low-density a-InGaZnO4 (ρ = 5.53 g/cm³), In atom (bonded to 5 O; to 6 O without the defect; 2.73 Å from the defect) at an O vacancy holding one H (charge +1; as H on metal; the missing O was bonded to 2 In and 1 Ga; nearest metals Ga at 2.0 Å, In at 2.1 Å, In at 2.7 Å, Ga at 3.0 Å and Zn at 3.3 Å) by r²SCAN (remark: not checked against measurements; a learned potential made the glass; without the cell's charged background, about 0.2 eV higher per unit of positive charge; with the core hole its sign may differ) → initial-state In 1s binding-energy shift (relative to its element's mean in the defect-free film) 0.23 eV, initial-state In 1s binding-energy shift (relative to the same atom without the defect) 0.33 eV